Calculated properties

Within r2SCAN+rVV10, non-crystalline Sn14As5Te9Se72 (remark: a learned potential made the glass) is found to have a phonon heat capacity Cv(100 K) in the harmonic approximation of 0.208 J/(g K), a phonon heat capacity Cv(150 K) in the harmonic approximation of 0.241 J/(g K), a phonon heat capacity Cv(200 K) in the harmonic approximation of 0.257 J/(g K), a phonon heat capacity Cv(250 K) in the harmonic approximation of 0.265 J/(g K), a phonon heat capacity Cv(300 K) in the harmonic approximation of 0.270 J/(g K) and a phonon heat capacity Cv(400 K) in the harmonic approximation of 0.275 J/(g K).

amorphous Fe51Ge49 was studied in DFT-r2SCAN (remark: a learned potential made the glass; some cells are partly ordered; this method failed its lab check), where its κph at 300 K equals 0.66 W m⁻¹ K⁻¹.

Within DFT-HSE06, C on the O site in amorphous InGaZnO₄ (site average) (remark: this method failed its lab check; a learned potential made the glass) is found to have an effective on-site correlation energy U at charge +1 of -0.05 eV, an effective on-site correlation energy U at charge 0 of 0.38 eV and an effective on-site correlation energy U at charge -1 of -0.29 eV.

Within DFT-HSE06, Ru at the Al position in non-crystalline Al25Hf12.5O62.5 (at.%) (remark: this method failed its lab check; a learned potential made the glass) is found to have a CTL standard deviation across sites, (+3/+2), relative to E_VBM of 0.30 eV, a CTL standard deviation across sites, (+2/+1), relative to E_VBM of 0.40 eV, a CTL standard deviation across sites, (+1/0), relative to E_VBM of 0.44 eV and a CTL standard deviation across sites, (0/-1), relative to E_VBM of 0.42 eV.